DFT-r2SCAN predicts that Zr4GaPbC2 (P-6m2, #187) has a D(E) averaged from about 0.2 eV below to about 0.2 eV above EF of 0.284 states/eV per atom. DFT-HSE06 gives TaWHf2C4 (C2/m, #12) a D(E) averaged from about 0.2 eV below to about 0.2 eV above EF of 0.257 states/eV per atom. DFT-r2SCAN gives LiYbRhSb (F-43m, #216) a D(E) averaged from about 0.2 eV below to about 0.2 eV above EF of 2.098 states/eV per atom, a mean Fermi velocity ⟨vF⟩ of 0.986 10⁵ m/s, a spin polarization ratio near the Fermi energy of -77.94 % and a maximum atom-resolved spin moment of 0.378 μB. MS-B86bl gives nickel nitride (Ni3N) (P6322, #182) a D(E) averaged from about 0.2 eV below to about 0.2 eV above EF of 0.589 states/eV per atom. DFT-r2SCAN gives Hf2MnSe4 (C2/m) (on the lattice of Hf2MnS4) a D(E) averaged from about 0.2 eV below to about 0.2 eV above EF of 0.297 states/eV per atom, a spin polarization ratio near the Fermi energy of 6.03 % and a maximum atom-resolved spin moment of 3.908 μB. DFT-r2SCAN predicts that Sc3PtZn2 (P-3m1, #164) has a D(E) averaged from about 0.2 eV below to about 0.2 eV above EF of 0.598 states/eV per atom. r2SCAN+rVV10 predicts that an atomically thin sheet of PdNb2S6 has a D(E) averaged from about 0.2 eV below to about 0.2 eV above EF of 0.139 states/eV per atom. DFT-r2SCAN predicts that CrSi (P213) (-4.5% uniaxial strain along [110], other dimensions held) has a D(E) averaged from about 0.2 eV below to about 0.2 eV above EF of 0.940 states/eV per atom, an E_strain of 33.65 meV per atom and a uniaxial stress (tension positive) of -21.12 GPa. vdW-DF2 gives Pt5Cu (Amm2, #38) a D(E) averaged from about 0.2 eV below to about 0.2 eV above EF of 1.529 states/eV per atom. DFT-r2SCAN gives TaNi2 (Fd-3m) a D(E) averaged from about 0.2 eV below to about 0.2 eV above EF of 1.387 states/eV per atom, a G_Hill of 107.3 GPa, an E_VRH of 281.2 GPa, a single-crystal elastic constant C11 of 356.9 GPa, a single-crystal elastic constant C12 of 191.0 GPa and a single-crystal elastic constant C44 of 127.5 GPa. WC gives V2MoPb (Ama2) a D(E) averaged from about 0.2 eV below to about 0.2 eV above EF of 0.589 states/eV per atom. DFT-PBEsol predicts that Sc5Ag4Al (P4/mmm) (+1.5% biaxial strain in the (100) plane) has a D(E) averaged from about 0.2 eV below to about 0.2 eV above EF of 0.772 states/eV per atom, an E_strain of 1.962 meV per atom and a mean in-plane normal stress in the tension-positive convention of 1.216 GPa.